Within OFR2, Mg2CdZn2Se5 (space group I-4m2) is found to have a mean electron mass of 0.15 electron masses.
Within PBEsol, La4Te2Se2HF3 (space group Cm) is found to have a mean electron mass of 0.28 electron masses.
Within r²SCAN, BaPdO3 (space group P6322) (remark: doubtful) is found to have a mean electron mass of 2.02 electron masses.
ScIn2AlN4 (space group P2/m) was studied in TM, where its mean electron mass equals 0.16 electron masses.
Within vdW-DF3-opt1, RbIF2 (space group P63/mmc) is found to have a mean electron mass of 0.82 electron masses.
Sr3Ca3GeO8 (space group C2/m) was studied in r²SCAN, where its mean electron mass equals 0.41 electron masses.
Within r²SCAN, NaIn2Cl3 (space group Immm) is found to have a mean electron mass of 0.43 electron masses.
NaAgLiRhH6 (space group F-43m) was studied in PBEsol, where its mean electron mass equals 0.83 electron masses.